Simulation summary

Q: What does PBE+D3(BJ) give for SbGaSe2Te [Cm] (+1% biaxial strain in the (100) plane)?
A: The strain energy is 1.042 meV/atom and the direction-averaged in-plane stress σ$_{ip}$ (positive for tension) is 0.766 GPa.

Q: What does GGA-PBEsol give for Ba$_2$SnPbO$_6$ [No. 123] (biaxially strained by -1% in the (100) plane)?
A: The strain energy is 2.911 meV/atom and the direction-averaged in-plane stress σ$_{ip}$ (positive for tension) is -3.023 GPa.

Q: What does PET-OMat-S (machine-learned potential) give for Mn$_3$TeO$_6$ (manganese orthotellurate) [No. 148] (biaxially strained by -2.25% in the (11$\bar{2}$0) plane) (remark: not the ground state)?
A: The strain energy is 7.851 meV/atom and the direction-averaged in-plane stress σ$_{ip}$ (positive for tension) is -4.475 GPa.

Q: What does GGA-PBEsol give for a 2D sheet of In$_5$GaSe$_6$ (biaxial in-plane strain ε = +1.5%)?
A: The strain energy is 3.244 meV/atom and the mean in-plane 2D stress (positive = tensile) is 1.031 N/m.

Q: What does PET-MAD-S 1.6 (machine-learned potential) give for Pt2GeSi [Pmn21] (+0.75% biaxial strain in the (010) plane)?
A: The strain energy is 1.094 meV/atom and the direction-averaged in-plane stress σ$_{ip}$ (positive for tension) is 1.396 GPa.

Task: estimate the PET-OMat-S (machine-learned potential) result for CuPt-ordered InGaSb2 [R3m] (-1.5% biaxial strain in the (0001) plane).
Answer: strain energy 4.154 meV/atom and direction-averaged in-plane stress σ$_{ip}$ (positive for tension) -1.335 GPa

Q: What does PET-OMAD-S (machine-learned potential) give for Ge$_4$ScBi$_3$Te$_{10}$ [No. 6] (+1.5% (001) biaxial strain, out-of-plane dimension fixed)?
A: The strain energy is 4.230 meV/atom and the direction-averaged in-plane stress σ$_{ip}$ (positive for tension) is 1.386 GPa.

Q: What does r²SCAN give for Th$_2$Sn$_3$Bi$_3$ [No. 166] ([0001] axis strained by +3%, remaining dimensions unchanged)?
A: The strain energy is 7.216 meV/atom and the applied uniaxial stress (σ > 0 for tension) is 2.569 GPa.

Q: What does rVV10 give for PdPtSe4O10 [P-1] (+2.4% uniaxial strain along [001])?
A: The strain energy is 0.731 meV/atom and the applied uniaxial stress (σ > 0 for tension) is 0.666 GPa.

Q: What does SevenNet-l3i5 (machine-learned potential) give for MnCoB$_8$ [No. 10] (biaxially strained by +1.5% in the (001) plane)?
A: The strain energy is 4.451 meV/atom and the direction-averaged in-plane stress σ$_{ip}$ (positive for tension) is 6.467 GPa.

Task: estimate the GGA-PBEsol result for In$_2$GaAlO$_6$ [No. 187] (biaxially strained by +2% in the (0001) plane).
Answer: strain energy 8.059 meV/atom and direction-averaged in-plane stress σ$_{ip}$ (positive for tension) 5.399 GPa

Task: estimate the PET-MAD-S 1.6 (machine-learned potential) result for Ti2VMoSi8 [C222] (+6.75% shear strain between [100] and [001]).
Answer: strain energy 26.07 meV/atom and shear stress 9.583 GPa

Task: estimate the MACE-MPA-0 (machine-learned potential) result for W2MoGeSi5 [Cm] (+1% biaxial strain in the (100) plane).
Answer: strain energy 4.887 meV/atom and direction-averaged in-plane stress σ$_{ip}$ (positive for tension) 5.561 GPa

Q: What does rigid-ion Morse (force field) give for K2NiF4-type strontium orthostannate [No. 139] (biaxially strained by +1% in the (100) plane)?
A: The strain energy is 2.167 meV/atom and the direction-averaged in-plane stress σ$_{ip}$ (positive for tension) is 2.262 GPa.

Q: What does PET-MAD-S 1.6 (machine-learned potential) give for Sn$_4$S$_5$Se$_2$Te [No. 8] (+2.25% (001) biaxial strain, out-of-plane dimension fixed)?
A: The strain energy is 8.293 meV/atom and the direction-averaged in-plane stress σ$_{ip}$ (positive for tension) is 2.173 GPa.

Task: estimate the SevenNet-l3i5+D3(BJ) (machine-learned potential) result for InGaS$_2$ [No. 187] (under uniaxial strain of +1.5% in the [0001] direction).
Answer: strain energy 0.715 meV/atom and applied uniaxial stress (σ > 0 for tension) 0.600 GPa

Task: estimate the PET-OMAD-S (machine-learned potential) result for InGa$_3$N$_4$ [No. 6] ([010] axis strained by +2%, remaining dimensions unchanged).
Answer: strain energy 4.244 meV/atom and applied uniaxial stress (σ > 0 for tension) 5.381 GPa

Q: What does GGA-PBEsol give for a 2D sheet of BN (boron nitride) (biaxial in-plane strain ε = -0.75%)?
A: The strain energy is 3.635 meV/atom and the mean in-plane 2D stress (positive = tensile) is -2.800 N/m.

Q: What does PET-MAD-S 1.6 (machine-learned potential) give for PbSn$_4$Te$_5$ [No. 139] ([100] axis strained by +3%, remaining dimensions unchanged)?
A: The strain energy is 5.547 meV/atom and the applied uniaxial stress (σ > 0 for tension) is 1.787 GPa.

Q: What does PET-OMAD-S (machine-learned potential) give for NaHZnSiO$_4$ [No. 19] (+2.25% (100) biaxial strain, out-of-plane dimension fixed)?
A: The strain energy is 6.043 meV/atom and the direction-averaged in-plane stress σ$_{ip}$ (positive for tension) is 3.550 GPa.

Task: estimate the MACE-MPA-0 (machine-learned potential) result for wurtzite zinc(II) oxide (+1.5% (0001) biaxial strain, out-of-plane dimension fixed).
Answer: strain energy 5.016 meV/atom and direction-averaged in-plane stress σ$_{ip}$ (positive for tension) 4.145 GPa

Q: What does vdW-DF2 give for CaSrO$_4$ [No. 97] (under uniaxial strain of +3% in the [001] direction)?
A: The strain energy is 8.019 meV/atom and the applied uniaxial stress (σ > 0 for tension) is 6.227 GPa.

Q: What does PET-OMat-S (machine-learned potential) give for rock-salt TiN [Fm-3m] (+3% uniaxial strain along [001], other dimensions held)?
A: The strain energy is 12.61 meV/atom and the applied uniaxial stress (σ > 0 for tension) is 13.17 GPa.

Task: estimate the GFN1-xTB (tight binding) result for SiGeC$_{14}$ [No. 44] (biaxially strained by +1.5% in the (100) plane).
Answer: strain energy 8.419 meV/atom and direction-averaged in-plane stress σ$_{ip}$ (positive for tension) 12.31 GPa